rhombohedral ordered Sn0.125Ge0.125Si0.75 (R3m), +3.6% biaxial strain parallel to (0001), zero out-of-plane strain by DFT-PBE -> mean NN distance 2.459 Å, distance from germanium to the closest atom in its first coordination shell 2.513 Å, largest Ge–ligand distance in the first coordination shell 2.618 Å
TaMoSe2Te2 (P-6m2), +2.4% uniaxial strain along [1-100], other dimensions held by rev-vdW-DF2 -> mean NN distance 2.673 Å, distance from molybdenum to the closest atom in its first coordination shell 2.727 Å, largest Mo–ligand distance in the first coordination shell 2.741 Å
Ir4GeSi3 (R3), on the lattice of Co4GeSi3 by DFT-PBE -> mean NN distance 2.353 Å, ⟨d⟩ from the Ir site to its 13 NNs 2.576 Å
monoclinic ZnSiN2 (zinc silicon nitride) (P2_1/c), -1.5% biaxial strain parallel to (001), zero out-of-plane strain by DFT-PBE -> mean NN distance 1.805 Å, distance from zinc to the closest atom in its first coordination shell 1.963 Å, largest Zn–ligand distance in the first coordination shell 2.089 Å
trigonal La2ScIn9 (P-3m1), +3% biaxial strain parallel to (0001), zero out-of-plane strain by DFT-PBEsol -> mean NN distance 3.232 Å, distance from indium to the closest atom in its first coordination shell 3.194 Å, largest In–ligand distance in the first coordination shell 3.461 Å
trigonal HfZrNbS6 (P3m1), +1.2% shear, axes [1-100] and [11-20] by PBE+D3(BJ) -> mean NN distance 2.516 Å, distance from hafnium to the closest atom in its first coordination shell 2.515 Å, largest Hf–ligand distance in the first coordination shell 2.525 Å
hexagonal ScAl2As3 (P-6m2), at the lattice parameters of ScAl2P3 by DFT-PBE -> mean NN distance 2.551 Å, ⟨d⟩ from the As site to its 6 NNs 2.581 Å
monoclinic Bi3SbS2Te4 (Cm), +1.12% shear, axes [100] and [010] by DFT (LDA) -> mean NN distance 2.888 Å, distance from sulfur to the closest atom in its first coordination shell 2.589 Å, largest S–ligand distance in the first coordination shell 3.177 Å
trigonal ordered In0.25Ga0.75S (P3m1), at the lattice parameters of InGa3Se4 by PBE+D3(BJ) -> mean NN distance 2.452 Å, ⟨d⟩ from the S site to its 3 NNs 2.452 Å
MoSSe, sheet, +2% biaxial strain in its plane by DFT-r2SCAN -> mean NN distance 2.459 Å, height difference Δz between the highest and lowest atoms 3.296 Å, distance from selenium to the closest atom in its first coordination shell 2.542 Å, largest Se–ligand distance in the first coordination shell 2.552 Å
monoclinic Pt2Pd2GeSi3 (Pm), at the lattice parameters of Pt2Ni2GeSi3 by DFT-PBE -> mean NN distance 2.408 Å, ⟨d⟩ from the Pd site to its 10 NNs 2.614 Å
orthorhombic ordered Ga0.5Al0.5N (Pmc2_1), uniaxially strained by -3% along [010], zero transverse strain by DFT-PBEsol -> mean NN distance 1.882 Å, distance from gallium to the closest atom in its first coordination shell 1.922 Å, largest Ga–ligand distance in the first coordination shell 1.946 Å
hexagonal SbTaS2Se2 (P-6m2), uniaxially strained by +1% along [11-20], zero transverse strain by PBE+D3(BJ) -> mean NN distance 2.631 Å, distance from sulfur to the closest atom in its first coordination shell 2.650 Å, largest S–ligand distance in the first coordination shell 2.659 Å
YSnGe (Cmcm), on the lattice of YAlGe by DFT-PBE -> mean NN distance 2.856 Å, ⟨d⟩ from the Sn site to its 10 NNs 2.964 Å
tetragonal Ca2ZrTiO6 (I4/m), at the lattice parameters of Sr2ZrTiO6 by DFT-PBEsol -> mean NN distance 2.089 Å, ⟨d⟩ from the Ca site to its 12 NNs 2.836 Å
SnGeSe2 (Pmn21), on the lattice of SnGeS2 by rVV10 -> mean NN distance 2.688 Å, ⟨d⟩ from the Se site to its 3 NNs 2.696 Å